RuO2 on AlGaN2(0001) / r2SCAN / areal energy density of the interface -2.02 J m⁻²